Computed values

We ran r²SCAN on ordered InP$_{0.5}$As$_{0.25}$Sb$_{0.25}$ (space group I$\bar{4}$2m, No. 121) and found that its length of lattice vector a is 6.116 Å, its lattice parameter c is 12.24 Å, its mass density is 5.208 g/cc and its mean NN distance is 2.623 Å.
When tetragonal KN3 (space group I4/mcm) is calculated with GGA-PBEsol, the length of lattice vector a is 6.064 Å, the lattice parameter c is 7.045 Å, the mass density is 2.080 g/cc and the mean NN distance is 1.620 Å. Experiment gives it a = 6.09, c = 7.056 Å (tetragonal, 298 K) and a density of 2.04 g/cm³ (body-centred tetragonal).